Computed values

Compound	Space group	Theory	Refractive index for 589 nm light polarised normal to the c axis	Refractive index at 589 nm for light polarized along c
Fe(BF₄)₃	P6₃/m, hexagonal	r2SCAN+U+rVV10 shifted to the HSE06 gap	1.46	1.49